First-principles data

BaCa3Zn4Ge4 [C2/m], -2.4% uniaxial strain along [001], other dimensions held by PBEsol => softest optical mode frequency at q = 0 (negative if unstable) 50.83 cm-1
BiTlSe3 [R3m] by vdW-DF2 => softest optical mode frequency at q = 0 (negative if unstable) 15.77 cm-1